Computed values

ZnO in P63mc (+1% biaxial strain in the (11-20) plane) was studied in r2SCAN+D4, where its total energy per atom referenced to zero strain equals 1.432 meV per atom and its average in-plane stress (σxx + σyy)/2 (tensile > 0) equals 1.989 GPa.

NbAu₅ in Cmmm was studied in r2SCAN, where its frequency of the lowest Γ-point optical mode (negative values denote imaginary frequencies) equals 53.40 cm-1.